Computed values

r2SCAN gives trigonal IrO6SrTe (space group P312, #149) a band-gap shift per unit pressure of -4.3 meV/GPa, a computed hydrostatic deformation potential of the gap (dE_g/dlnV) of 0.40 eV, a computed V(∂E_g^dir/∂V) of 0.13 eV, a log-log slope of magnetic moment versus volume of 0.10 and a modulus of hydrostatic compression of 94.0 GPa.

r2SCAN predicts that tetragonal Ir4SrZn8 (space group I4/mmm, #139) has a bandwidth of hyperbolic dispersion of 0.00 eV and an average imaginary part of the interband relative permittivity (800–2500 nm) of 27.

r2SCAN predicts that Nd3BeCrS7 (space group P63) has an electric field gradient V_zz at Be of 0.081 ×10²¹ V/m², an electric field gradient asymmetry η at the beryllium nucleus of 0.00, an absolute value of eQV_zz/h at the beryllium nucleus of 0.104 MHz, a maximum beryllium nuclear quadrupole resonance (NQR) frequency of 0.052 MHz, an electric field gradient V_zz at Cr of -0.98 ×10²¹ V/m² and an electric field gradient asymmetry η at the chromium nucleus of 0.00.

r2SCAN gives tetragonal AgRu4Y5 (space group P4/mmm, #123) a wavelength of the dip in reflectivity of 420 nm and a reflectivity at the dip of 36 %.

r2SCAN predicts that hexagonal AgYZn4 (space group P6/mmm, #191) has a bare Drude plasma energy of 5.88 eV, a minimum Drude plasma frequency over polarization directions of 5.52 eV, a first (lowest) plasmon energy of 12.73 eV, a −Re(ε)/Im(ε) at a wavelength of 633 nm of 1.4, a percentage of solar radiation absorbed by an opaque slab of 30 % and a visible light transmission (VLT) through a 10 nm film of 43 %.

r2SCAN gives tetragonal GeLa2Pt4Sb3 (space group P-4m2, #115) a color coordinate L* of 75, a CIELAB a* of -4, a CIELAB b* of 2 and a CIELAB chroma C* of 5.

r2SCAN predicts that monoclinic NbPdRu (space group C2/m, #12) has a nearest-neighbour bond length d(Nb–Ru) of 2.62 Å and a Pd–Pd nearest-neighbor distance of 2.67 Å.

r2SCAN gives orthorhombic Al7CaNi5 (space group Imm2, #44) an avg. Bader charge (Ca) of 1.28 e, an avg. Bader charge (Ni) of -1.85 e and an avg. Bader charge (Al) of 1.14 e.

r²SCAN + spin-orbit coupling predicts that triclinic CuNa2O8Se2 (space group P-1, #2) has an orbital moment μ_L of Cu for spins parallel to [1 −0.10 0.26] of 0.026 μ_B and an orbital moment μ_L of Cu for spins parallel to [−0.16 1 −0.34] of 0.027 μ_B.

r2SCAN gives rhombohedral Al5Ba2Mg12 (space group R-3m, #166) an ε″ (interband, 0.5 eV) of 98, an ε″ (interband, 0.75 eV) of 89, an ε″ (interband, 1 eV) of 75, an ε″ (interband, 1.25 eV) of 52, an ε″ (interband, 1.5 eV) of 40 and an ε″ (interband, 2 eV) of 25.

r²SCAN+rVV10 predicts that monoclinic Ag2Br8CeSn (space group P2/m, #10) has a nearest-neighbour bond length d(Ag–Br) of 2.76 Å, a nearest-neighbour bond length d(Sn–Br) of 2.78 Å and a nearest-neighbour bond length d(Ce–Br) of 2.84 Å.

r2SCAN predicts that cubic AsCs2F6Tl (space group Fm-3m, #225) has a nearest-neighbour bond length d(As–F) of 2.05 Å, a nearest-neighbour bond length d(Tl–F) of 2.65 Å and a nearest-neighbour bond length d(Cs–F) of 3.34 Å.

r2SCAN predicts that Mg3Ag5 (space group P4/mmm) has a 4d-projected electron count per Ag site in the occupied bands of 9.9 and a barycentre of the filled part of the Ag 4d band referenced to the Fermi energy of -5.16 eV.

r²SCAN + spin-orbit coupling gives orthorhombic Mn5Ru3 (space group Cmmm, #65) a magneto-crystalline anisotropy energy density K_MCA of 1.57 MJ/m³, a MAE of 0.21 meV per magnetic atom, an anisotropy field B_a of 11 T, a magnetic hardness parameter κ of 3.87, an upper limit of the energy product of 26 kJ/m³ and a net spin magnetization of 0.36 T.

r2SCAN predicts that monoclinic GeLi2O2S2Yb (space group C2, #5) has an average QTAIM atomic volume of Li of 3.4 Å3, an average QTAIM atomic volume of Yb of 16.8 Å3, an average QTAIM atomic volume of Ge of 10.2 Å3, an average QTAIM atomic volume of O of 17.0 Å3 and an average QTAIM atomic volume of S of 28.7 Å3.

r²SCAN+rVV10 predicts that Ca10Bi3Sb3 (space group P-62m) has a total spin magnetization with SOC of 1.81 μB per formula unit.